First-principles data

Formula; System; Theory; Remark; Result
pseudomorphic Si0.5Ge0.5/Si(001); "Ge atom (bonded to 4 Si at 2.40 to 2.60 Å; 3.6 Å from the defect's centre; 0.9 Å into the Si0.5Ge0.5 from the interface) at a Si vacancy (charge -2; 3.5 Å into the Si0.5Ge0.5 from the interface) in a stack"; PBEsol ΔSCF on HSE06 geometries; "atoms' shifts narrowly missed their lab check; one small model of the interface"; "Ge 2p BE shift (reference: mean line position inside defect-free Si0.5Ge0.5) -0.71 eV; initial-state part of ΔEB(Ge 2p) w.r.t. the mean EB of interior sites in Si0.5Ge0.5 with the defect absent -0.65 eV; core-hole relaxation part of the Ge 2p chemical shift with respect to the mean line inside the defect-free Si0.5Ge0.5 -0.06 eV"
GeO2-on-germanium system with (001) substrate orientation; "Ge atom (bonded to 1 O at 1.79 Å and 3 Ge at 2.44 to 2.67 Å; 1.6 Å from the defect's centre; 1.5 Å into the Ge from the interface) at an O vacancy (charge 0; 0.9 Å into the Ge from the interface) in a stack"; r2SCAN ΔSCF on HSE06 geometries; "atoms' shifts narrowly missed their lab check; one small model of the interface"; ΔEB(Ge 2p) relative to the same atom in the defect-free system -0.35 eV